{"compound": "a-Sn-Zn-O (Sn:Zn = 1:2) containing an H_i defect", "method": "HSE06 (relaxed in HSE06)", "remark": "a learned potential made the glass; not checked against measurements; in r2SCAN it would probably ionise first at some sites", "standard deviation over sites of the lowest single-hop barrier (charge -1, H moves among the metals) [eV]": 0.37}
{"compound": "an O vacancy near the interface of amorphous La2O3 on amorphous SiO2", "system": "1.2 Å into the amorphous SiO2 from interface 1, total charge 0, reaction: Si-Si + H2O → Si-OH + H-Si", "method": "r2SCAN+rVV10", "remark": "one path at one site in one model; a route with other bond changes is lower; not checked against measurements", "reverse barrier [eV]": 3.12}
{"compound": "4H-silicon carbide", "space_group": "P63mc", "system": "Ti–S complex (TiSi–SC), global-minimum configuration found for each charge state", "method": "HSE06", "remark": "not checked against measurements", "transition level above the valence band top at a hydrostatic volume change of -1.5% (+2/+1) [eV]": 1.945, "transition level above the valence band top at a hydrostatic volume change of +1.5% (+2/+1) [eV]": 1.884, "transition level above the valence band top at -2% biaxial strain in the (001) plane (+2/+1) [eV]": 1.867, "transition level above the valence band top at +2% biaxial strain in the (001) plane (+2/+1) [eV]": 1.771, "transition level above the valence band top at -1% strain under uniaxial stress along [100] in the most favourable orientation (+2/+1) [eV]": 1.842, "transition level above the valence band top at +1% strain under uniaxial stress along [100] in the most favourable orientation (+2/+1) [eV]": 1.858}
{"compound": "SiCH3* → CH3* + Si* step on the (001) face of Al/Cu-terminated η2-CuAl, indexed with b < c < a", "method": "r2SCAN+rVV10//rev-vdW-DF2", "remark": "the same calculation in rev-vdW-DF2 missed its lab check", "activation barrier from the adsorbed reactant [eV]": 0.84}
{"compound": "cubic cobalt disilicide (CoSi2)", "space_group": "Fm-3m", "system": "fluorine atoms randomly occupying cobalt lattice sites, defect-to-lattice-site ratio 5.8:100, corresponding to 17% of the cobalt positions", "method": "r2SCAN on PBEsol geometries", "remark": "many defects may have changed form on relaxing; not fully relaxed", "density of states at the Fermi level [states/(eV atom)]": 0.21}
{"compound": "Cl on O's site in amorphous In-Ga-Zn oxide (In:Ga:Zn = 2:1:1)", "system": "at an O site originally bonded to In at 2.10 Å, In at 2.17 Å, In at 2.19 Å, In at 2.38 Å", "method": "HSE06 (relaxed in HSE06)", "remark": "a learned potential made the glass; not checked against measurements; one site in one model; may include the glass's own relaxation", "Fermi level, counted upwards from the conduction band minimum, at which the ion takes two electrons and parts into a neutral O vacancy and a distant ion (charge +1) [eV]": 0.68}
{"compound": "(-111)-oriented monoclinic HfO2 after surface hydroxylation (2.3 × 10¹⁴ terminal and 2.3 × 10¹⁴ bridging OH groups/cm²)", "system": "surface Hf atom (bonded to 6 O, and to N of the adsorbate; 1.5 Å below the adsorbate-free surface's top heavy atom; one of 2 alike) beside intact adsorbed Sn(NMe2)4, surface coverage 0.76 nm⁻²", "method": "r2SCAN on r2SCAN+rVV10 geometries", "remark": "at best metastable, as a reacted form is lower", "Bader charge of Hf (ground state) [e]": 2.65, "Bader charge of Hf (with the core hole, counting its charge) [e]": 2.78, "range of the initial-state Hf 4f7/2 shifts over the like atoms (highest less lowest) [eV]": 0.18}
{"compound": "wurtzite GaN", "space_group": "P63mc", "system": "Fe on Ga's site next to a vacancy of Ga, in its lowest form at each charge", "method": "HSE06", "remark": "the spin is unsure; not checked against measurements", "lowest principal value of the elastic dipole (positive if it expands the crystal) (charge +1, Fermi level at the valence band top) [eV]": 6.8, "middle principal value of the elastic dipole (positive if it expands the crystal) (charge +1, Fermi level at the valence band top) [eV]": 9.0, "highest principal value of the elastic dipole (positive if it expands the crystal) (charge +1, Fermi level at the valence band top) [eV]": 10.1}
{"compound": "Si(NH2)2(OH)-NHSiH3 + H3O⁺ acid hydrolysis reaction in water (Si–N cleavage, silicon nitride cluster model)", "system": "2 extra explicit H2O, [etchant] = 1 M, associative pathway", "method": "r2SCAN-D4/SMD//B3LYP-D4", "remark": "this method missed its lab check", "Gibbs energy of the reactant complex relative to the separated reactants (25 °C) [kJ/mol]": -32.9, "Gibbs energy of the first transition state relative to the separated reactants (Si-O forms, 25 °C) [kJ/mol]": -11.0, "Gibbs energy of the first intermediate relative to the separated reactants (adduct, 25 °C) [kJ/mol]": -25.3, "Gibbs energy of the second transition state relative to the separated reactants (3 H transfers, 25 °C) [kJ/mol]": -25.2, "Gibbs energy of the second intermediate relative to the separated reactants (adduct, 25 °C) [kJ/mol]": -80.9, "Gibbs energy of the third intermediate relative to the separated reactants (adduct, 25 °C) [kJ/mol]": -42.1}
{"compound": "Cl-covered In0.5Ga0.5As(110) at a coverage of 11.0 Cl atoms/nm², starting from the clean surface", "system": "1.46 nm² slab cell", "method": "r2SCAN+rVV10", "remark": "a rebuilt layer, which a real surface needn't reach; the alloy is an ordered stand-in", "number of broken back bonds in the cell": 15}
{"compound": "monoclinic zirconia", "system": "N–Cl complex (NO–ClO), charge +3, spin 1/2, on the O site with 3 Zr at a mean 2.09 Å and the O site with 3 Zr at a mean 2.09 Å, about C1 symmetry, nucleus: O with 3 Zr at 2.09 to 2.19 Å, 2.68 Å from the atom with the most spin", "method": "HSE06", "principal ¹⁷O hyperfine value (smallest in size) [MHz]": 0.88, "principal ¹⁷O hyperfine value (middle in size) [MHz]": 1.26, "principal ¹⁷O hyperfine value (largest in size) [MHz]": -9.76, "core-polarization part of the isotropic ¹⁷O hyperfine coupling [MHz]": 2.82}
{"compound": "the reaction AlH(CH3)2* → Al(CH3)2* + H* on Al/Co-terminated CoAl(110) precovered with 14.3 Al per nm²", "system": "0.91 nm² cell", "method": "harmonic transition-state theory on rev-vdW-DF2", "remark": "this method missed its lab check on clean surfaces' barriers", "log10 of the reaction probability per collision from the gas (300 °C)": 0.0}
{"compound": "pristine Co(0001)", "system": "Al atom (in C2H6Al; bonded to 2 C, and to 3 Co of the surface) of the adsorbed product of the step AlHMe2 → AlMe2* + H*, surface coverage 1.19 nm⁻²", "method": "PBEsol ΔSCF on r2SCAN+rVV10 geometries", "remark": "its lab check passed, but had no case like this; its calibration, in a metal, may not carry over; the product may have lower forms", "core-level Al 2p3/2 binding energy (from the Fermi level, calibrated to one measured line) [eV]": 72.31}
{"compound": "the reaction O3* → O2* + O* on Ru(0001) precovered with 2.9 PF3 per nm²", "system": "1.02 nm² cell", "method": "r2SCAN+rVV10//rev-vdW-DF2", "remark": "the same calculation in rev-vdW-DF2 missed its lab check on clean surfaces' barriers; an adsorbed state may be short-lived; only a state on top of the layer, and a chemisorbed one may have been missed; it may split as it lands; no saddle was found on the path", "energy of the proposed path's top above the adsorbed reactant [eV]": 0.06}
{"compound": "hexagonal tantalum nitride (TaN)", "space_group": "P-62m", "system": "diffusion of interstitial I, I on the N site with that atom kicked out in the ground state, along the fastest diffusion direction, [001]", "method": "r2SCAN+rVV10 + harmonic transition-state theory on rescaled r2SCAN geometries and vibrations", "remark": "not checked against measurements; the small cell strains the interstitial, raising its energy; the small cell strains the saddle, raising its energy; one saddle of the network is mostly a move of host atoms, with an assumed prefactor; a lower path may have been missed; most of the impurity would be trapped at vacancies, so a measured diffusivity would be lower", "log10 of the diffusivity in m²/s (100 °C)": -60.4, "log10 of the diffusivity in m²/s (400 °C)": -36.6, "log10 of the diffusivity in m²/s (800 °C)": -25.6, "activation energy of diffusion (Arrhenius slope at 400 °C) [eV]": 3.95, "log10 of the diffusion prefactor D0 in m²/s (400 °C)": -7.0}
{"compound": "amorphous InGaZnO4", "system": "O atom (bonded to 1 In, 1 Ga and 2 Zn; 3.64 Å from the defect) at an O vacancy with one H 2.3 Å away (charge +1; as H on metal; the missing O was bonded to 1 In, 1 Ga and 2 Zn; the metals nearest to the vacant site are Ga at 2.0 Å, Zn at 2.2 Å, Zn at 2.4 Å, In at 3.0 Å and Ga at 3.1 Å)", "method": "r2SCAN", "remark": "not checked against measurements; a learned potential made the glass; without the cell's charged background, about 0.2 eV higher per unit of positive charge; with the core hole its sign may differ", "initial-state O 1s binding-energy shift (relative to its element's mean in the defect-free film) [eV]": 0.04, "initial-state O 1s binding-energy shift (relative to the same atom without the defect) [eV]": 0.02}
{"compound": "a-In–Ga–Zn–O with cation ratio In:Ga:Zn = 3:1:1", "system": "O atom (of a hydroxyl; neighbours In at 2.27 Å (which has 5 O), In at 2.28 Å (5 O), In at 2.29 Å (6 O); H at 0.967 Å; 0.97 Å from the defect) at interstitial H (charge +1; as a hydroxyl; nearest metals In at 2.5 Å, Ga at 2.6 Å, In at 2.7 Å, In at 2.7 Å and In at 2.7 Å), 1 eV line broadening, absolute energy scale set by the measured peak of ZnO", "method": "LAK with a full core hole on r2SCAN geometries", "remark": "such values missed their lab check; a learned potential made the glass", "onset of the O K-edge absorption (where the cross-section reaches 0.25 Mb) [eV]": 532.98, "centroid of the O K-edge absorption (over 528 to 548 eV) [eV]": 539.21, "peak energy of the O K-edge absorption (1st of 3 peaks) [eV]": 534.7, "peak energy of the O K-edge absorption (2nd of 3 peaks) [eV]": 538.9, "peak energy of the O K-edge absorption (3rd of 3 peaks) [eV]": 542.9}
{"compound": "thermal ALD of Mo on Mo(110) from Mo(C6H6)2, then HCOOH", "system": "doses: 10 Pa for 2 s then 100 Pa for 10 s, with 5 s purges", "method": "a mean-field microkinetic model on RPBE//rev-vdW-DF2 (worse than guessing on published processes)", "remark": "this model missed its lab check; the model has no sink for the precursor's carbon, so any that stays limits growth; saturation is unsure, as dense layers rebuild the surface; self-limited growth; the precursor alone deposits more if its residues can form a compound; growth that counts as self-limited may still rise with the dose", "net Mo growth per cycle (400 °C) [atoms/nm²]": 28}
{"compound": "rutile tin dioxide", "space_group": "P42/mnm", "system": "Co replacing Sn (CoSn), 1 × 10²⁰ cm⁻³ neutral defects, each with 1 unpaired spin, at 300 K within the RTA", "method": "PBEsol (partly with r2SCAN force constants) + T-matrix and Boltzmann transport", "remark": "the same calculation in r2SCAN missed its lab check; leaves out scattering by the defect's spin or reorientation; sensitive to a small gap between the defect's levels", "phonon frequency (below which 50% of the heat is carried) [THz]": 2.6, "phonon mean free path (below which 50% of the heat is carried) [nm]": 69}
{"compound": "near-interface C dangling bond backed by three Si, SiO2 on the polar faces of 4H-SiC, model 2", "system": "0.8 Å into the 4H-SiC from interface 2, the C face, (000-1), of 4H-SiC against SiO2, total charge 0, reaction: C• + H2 → C-H + H", "method": "LC-ωPBE", "remark": "one path at one site in one model; the start is hardly a minimum; the same calculation in HSE06 missed its lab check", "energy of the initial state relative to the neutral dangling bond alone and H2 in the gas [eV]": 1.00}
{"compound": "a-In–Ga–Zn–O with cation ratio In:Ga:Zn = 1:4:1", "system": "O atom (neighbours In at 2.08 Å (which has 5 O), In at 2.12 Å (5 O), In at 2.12 Å (6 O); 2.32 Å from the defect) at an O vacancy (charge +2; the missing O was bonded to 3 In and 1 Ga; nearest metals In at 2.4 Å, In at 2.5 Å, In at 2.5 Å, Ga at 2.5 Å and Ga at 3.2 Å)", "method": "r2SCAN with half a core hole", "remark": "such values missed their lab check; a learned potential made the glass; includes a lasting rearrangement of the glass", "shift of the onset of the O K-edge absorption (relative to the same atom without the defect) [eV]": -0.67, "shift of the centroid of the O K-edge absorption (relative to the same atom without the defect) [eV]": -0.44}
{"compound": "the reaction Cu(CH3CH(CH3)NC(CH3)NC(CH3)CH3)* → Cu* + CH3CH(CH3)NC(CH3)NC(CH3)CH3* on Al/Cu-terminated θ-CuAl2(101)", "method": "harmonic transition-state theory on optB88-vdW//rev-vdW-DF2", "remark": "the same calculation in rev-vdW-DF2 missed its lab check on barriers", "log10 of the forward rate constant in s⁻¹ (200 °C)": 10.1, "log10 of the forward rate constant in s⁻¹ (300 °C)": 10.6, "log10 of the forward rate constant in s⁻¹ (400 °C)": 10.9, "log10 of the backward rate constant in s⁻¹ (300 °C, per site at unit coverages)": 8.8}
{"compound": "otherwise clean GaAs(110) surface", "system": "reaction CH3* + H* → CH4(g) (recombinative desorption) at two bonded surface atoms (Ga-CH3 and P-H), in-plane supercell area 1.35 nm²", "method": "r2SCAN+rVV10", "remark": "not checked against measurements", "reaction energy (to the separated products) [eV]": 0.19, "reaction energy (to the adsorbed products, before desorption) [eV]": 0.00, "desorption energy of the gaseous product [eV]": 0.19}
{"compound": "bare wurtzite ZnO(10-10)", "system": "ordered monolayer of the thiol C7H8S (R-SH → RS* + H*, R = benzyl, H* on a surface anion), 2.98 molecules per square nanometre, with 1 in the computational cell", "method": "BEEF-vdW on rev-vdW-DF2 geometries", "remark": "this kind of calculation missed its lab check; such changes were mostly too negative", "change in work function on coating (the step in the vacuum level, with no band bending) [eV]": -0.99}
{"compound": "HF2⁻-mediated Mo–O bond scission in the MoO3 model cluster MoO2(OH)-OMoO2OH in water", "system": "2 additional explicit waters, etchant concentration 1 mol L⁻¹, via initial coordination of the entering ligand to the metal, not the lowest route located", "method": "r2SCAN-D4/SMD//B3LYP-D4", "remark": "this method missed its lab check; the metal has fewer neighbors than in many solids, so may react far more easily than its film; the metal may hold too few waters; ωB97M-V's barriers on metals are below measured ones; forms with a further bridge, which can be much lower, were left out", "Gibbs energy barrier at 25 °C (largest rise from the reactants or any minimum reached first) [kJ/mol]": 24.7}
{"compound": "gas-phase dissociative electron attachment e⁻ + Cr(CO)4(PMe3) → Cr(CO)4⁻ + PMe3", "method": "r2SCAN-D4//ωB97X-D3(BJ)", "remark": "not checked against measurements", "thermochemical threshold energy at 0 K [eV]": 0.02}
{"compound": "InP (F-43m) with F on 3.12% of the P sites (6.1×10²⁰ cm⁻³)", "system": "periodic array of neutral dopants, at the undoped r2SCAN+rVV10 lattice, site symmetry mm2", "method": "r2SCAN", "remark": "not checked against measurements; another form is close in energy, and other methods may prefer it", "linear lattice strain per dopant density [Å³]": -3.86, "theoretical change in the band gap from the dopants' lattice strain alone [eV]": 0.041}
{"compound": "clean anatase TiO2(101) surface", "system": "O atom (in C3H7O; bonded to C, and to Ti of the surface) of the adsorbed product of the step Ti(OiPr)4 → Ti(OiPr)3* + OiPr*, surface coverage 0.86 nm⁻²", "method": "r2SCAN on r2SCAN+rVV10 geometries", "remark": "the product may have lower forms", "Bader charge of O (ground state) [e]": -1.09, "Bader charge of O (with the core hole, counting its charge) [e]": -0.69, "adsorbate's gain of Bader electrons with the core hole (which overstates the charge transfer)": 0.34}
{"compound": "hydroxylated α-Al2O3(0001), with 15.3 bridging OH per nm²", "system": "reaction O-H* + AlBr3 → O-AlBr2* + HBr (first ligand exchange), 1.37 nm² cell", "method": "r2SCAN+rVV10", "remark": "not checked against measurements", "reaction energy (from the separated reactants to the separated products, at the best site found) [eV]": -1.86}
{"compound": "gaseous B(SiH3)", "system": "name: (silyl)boron", "method": "binary-encounter-Bethe (BEB) theory on G0W0 levels//ωB97X-D3(BJ)", "remark": "not checked against measurements; a structure keeps a stray imaginary mode", "electron energy at the peak of the ionization cross section [eV]": 56}
{"compound": "SiO2 on pseudomorphic Si0.75Ge0.25(001) with the in-plane lattice constant of Si", "system": "Si dangling bond (backed by two Si and one Ge, a model of the Pb1 centre) near the interface, 1.0 Å into the Si0.75Ge0.25 from interface 1, total charge 0, reaction: Si-Cl + H2O → Si-OH + HCl", "method": "HISS + transition-state theory with a kT/h prefactor", "remark": "one path at one site in one model; not checked against measurements", "log10 of the zero-point-corrected forward rate per second (at 125 °C)": -3.6, "log10 of the zero-point-corrected forward rate per second (at 400 °C)": 3.4, "log10 of the zero-point-corrected reverse rate per second (at 125 °C)": 1.9, "log10 of the zero-point-corrected reverse rate per second (at 400 °C)": 6.6}
{"compound": "otherwise H-passivated Si(001)-(2×1) surface", "system": "band of the Ge-Si stretch of SiH3 bonded to Ge (one mode per cell) at the reacting site after the step SiH3Cl(g) → SiH3* + Cl* (at neighbouring atoms of two dimers in one row (bare Ge and bare Ge)), 2.4 nm² per periodic cell", "method": "PBEsol", "remark": "the product may have lower forms", "harmonic wavenumber [cm-1]": 342}